a-SiO2 with an OH site density of 4.1 sites/nm², reaction O-H* + Ru(EtCp)2 → O-Ru(EtCp)* + EtCpH (Ru(EtCp)2 = bis(ethylcyclopentadienyl)ruthenium) at a full inhibitor layer of butyl(dimethylamino)dimethylsilane (bound by SiMe2(nBu)(NMe2) + H* → SiC6H15* + C2H7N; 2.1 per nm²), less one molecule per cell,, slab cell with a surface area of 1.45 nm² by r2SCAN+rVV10 (remark: an unconfirmed saddle; one patch of a glass that a learned potential made; the slab has a lower form) -> TS bond length of the reacting H–C pair 1.14 Å, TS bond length of the reacting Ru–O pair 2.83 Å, TS bond length of the reacting O–H pair 1.81 Å, shortest reacting Ru–C bond distance in the transition-state structure, of 5 2.18 Å, d(Ru–C)_TS, longest of 5 reacting pairs 2.42 Å